Calculated properties

crystal  symmetry  system  functional  result
TaRu5CoAl5  I-4m2  -  HSE06  calculated band gap 0.00 eV
LiAg2Cl3  Fmmm  -  revTPSS  onset of strong absorption (10 per μm) 3.539 eV; reflectance at 589 nm 14.13 %; refractive index at 589 nm 2.205; extinction coefficient at 589 nm 0.000; refractive index at 193 nm 2.007; extinction coefficient at 193 nm 0.776
NaAgGa2S4  I-42m  -  LDA  mean electron effective mass 0.19 m_e
InTeBr  C2/m  -  rev-vdW-DF2  hole mass (harmonic mean over directions) 0.692 m_e
NaLiZnO2  P3m1  uniaxial strain ε = -3.6% along [0001]  r²SCAN  hole mass (harmonic mean over directions) 1.091 m_e; energy relative to the unstrained cell 4.690 meV/atom; uniaxial stress, positive in tension -3.857 GPa
CaPt2Al  P4/mmm  -  GGA-PBEsol  density of states within about 0.2 eV of the Fermi level 0.399 states/eV per atom; shear modulus (Hill average) 50.22 GPa; Young's modulus (Hill average) 133.0 GPa; elastic constant C11 158.4 GPa; elastic constant C12 93.91 GPa; elastic constant C13 108.0 GPa
Fe7Co  Fm-3m  -  HSE06  volume 12.6 Å³/atom
ZnAs2Te  R3m  -  PET-OMAD-S+D3(BJ) (machine-learned potential)  shear modulus (Hill average) 25.88 GPa; Young's modulus (Hill average) 67.78 GPa; elastic constant C11 89.80 GPa; elastic constant C12 46.03 GPa; elastic constant C13 37.88 GPa; elastic constant C33 110.4 GPa
TiAl2  I4_1/amd  -  GGA-PBEsol  density of states within about 0.4 eV of the Fermi level 0.458 states/eV per atom
MoWPt4  C2/m  +0.8% biaxial strain in the (100) plane  vdW-DF-C09  density of states within about 0.2 eV of the Fermi level 0.588 states/eV per atom
HfNb3Si2C6  P3m1  -  r²SCAN  formation energy -0.07 eV/atom
V2TiSi2C5  P3m1  -  PBEsol+DMFT  largest lasting moment of a d shell in the paramagnet 0.245 μB; largest instantaneous moment of a d shell 1.696 μB; mass enhancement of the quasiparticles 1.186